{"formula": "chalcopyrite silver indium selenide", "case": "In-site vanadium, substitution level 1/8", "xc": "GGA-PBEsol", "total magnetization of the cell [Bohr magnetons]": 1.926, "largest local spin magnetic moment μ_spin [Bohr magnetons]": 1.682}
{"formula": "CoNa2Se2", "sg": "Ibam, #72", "case": "Co-site Li, substitution level 1/6", "xc": "HSE", "remark": "not the ground state", "total magnetization of the cell [Bohr magnetons]": 15.89, "largest local spin magnetic moment μ_spin [Bohr magnetons]": 2.618}
{"formula": "Al2As3In", "sg": "P3m1, #156", "case": "neutral Al vacancy defect (site 4 of 4), supercell of 36 atoms", "xc": "DFT-LDA", "remark": "doubtful", "total magnetization of the cell [Bohr magnetons]": 0.065, "largest local spin magnetic moment μ_spin [Bohr magnetons]": 0.006}
{"formula": "Cl7Mo2O2Tl", "sg": "P-1, #2", "case": "Mo-site Sb (5-fold site), substitution level 1/8", "xc": "DFT-LDA", "total magnetization of the cell [Bohr magnetons]": 7, "largest local spin magnetic moment μ_spin [Bohr magnetons]": 0.786}
{"formula": "antifluorite rubidium oxide", "case": "neutral H interstitial, supercell of 24 atoms", "xc": "r²SCAN", "remark": "doubtful", "total magnetization of the cell [Bohr magnetons]": 0.111, "largest local spin magnetic moment μ_spin [Bohr magnetons]": 0.004}
{"formula": "K5CoSeO2", "sg": "P4/mmm", "case": "Sb substituting for Se, 1 in 4", "xc": "r²SCAN", "total magnetization of the cell [Bohr magnetons]": 9, "largest local spin magnetic moment μ_spin [Bohr magnetons]": 1.907}
{"formula": "BiHf2NaO6", "sg": "R3, #146", "case": "O-site N (2-fold site), substitution level 1/18", "xc": "r2SCAN+rVV10", "total magnetization of the cell [Bohr magnetons]": 1, "largest local spin magnetic moment μ_spin [Bohr magnetons]": 0.497}
{"formula": "Ba4O10Sn3", "sg": "I4/mmm, #139", "case": "Sn-site In (site 1 of 2), substitution level 1/6", "xc": "GGA-PBEsol", "total magnetization of the cell [Bohr magnetons]": 0.999, "largest local spin magnetic moment μ_spin [Bohr magnetons]": 0.101}
{"formula": "IK2LaO6", "sg": "Fm-3m, #225", "case": "O-site N, x_N = 4.17%", "xc": "AM05", "total magnetization of the cell [Bohr magnetons]": 1, "largest local spin magnetic moment μ_spin [Bohr magnetons]": 0.482}
{"formula": "thortveitite (Sc2Si2O7)", "sg": "C2/m", "case": "neutral Sc vacancy, 33-atom cell", "xc": "GGA-PBEsol", "total magnetization of the cell [Bohr magnetons]": 3, "largest local spin magnetic moment μ_spin [Bohr magnetons]": 0.404}
{"formula": "WV3SeTe7", "sg": "Cm", "case": "neutral Te vacancy (site 5 of 7), 36-atom cell", "xc": "HSEsol", "total magnetization of the cell [Bohr magnetons]": 11.01, "largest local spin magnetic moment μ_spin [Bohr magnetons]": 1.934}
{"formula": "Co4Ga3Mn", "sg": "R-3m, #166", "case": "neutral Mn vacancy defect, supercell of 32 atoms", "xc": "r²SCAN", "remark": "doubtful", "total magnetization of the cell [Bohr magnetons]": 22.55}
{"formula": "S5Se5Sn3Zr2", "sg": "P3m1, #156", "case": "Se-site Br (site 5 of 5), substitution level 1/15", "xc": "r2SCAN+D3(BJ)-ATM", "remark": "doubtful: the moment doesn't fit the electron count, so bands are partly filled on this k-mesh", "total magnetization of the cell [Bohr magnetons]": 0.510, "largest local spin magnetic moment μ_spin [Bohr magnetons]": 0.093}
{"formula": "InGa5AlAs7", "sg": "R3m", "case": "neutral As vacancy (site 4 of 7), 42-atom cell", "xc": "GAM", "remark": "doubtful", "total magnetization of the cell [Bohr magnetons]": 0.104, "largest local spin magnetic moment μ_spin [Bohr magnetons]": 0.015}
{"formula": "Ca2Cl2Te", "sg": "P-3m1, #164", "case": "Te-site Sb, substitution level 1/6", "xc": "HLE17", "remark": "doubtful", "total magnetization of the cell [Bohr magnetons]": 1.001}
{"formula": "KTlO2", "sg": "R-3m", "case": "Cd substituting for Tl, 1 in 13", "xc": "r²SCAN", "total magnetization of the cell [Bohr magnetons]": 1, "largest local spin magnetic moment μ_spin [Bohr magnetons]": 0.131}